{"compound": "Cs2AgBiBr6", "space_group": "Fm-3m", "method": "LAK", "V/N [A^3/atom]": 37.6}
{"compound": "AuRhMg4", "space_group": "P4/mmm, #123", "method": "DFT (PBEsol)", "V/N [A^3/atom]": 17.6}
{"compound": "Na2GeMoN4", "space_group": "I-4, #82", "system": "uniaxial [001] strain of -0.8%", "method": "DFT (r2SCAN)", "E_strain [meV per atom]": 0.154, "uniaxial stress (tension positive) [GPa]": -0.433}
{"compound": "Ag3As11", "space_group": "Cm, #8", "method": "DFT (PBEsol)", "remark": "without LO-TO splitting", "highest optical phonon frequency at Γ [cm^-1]": 269}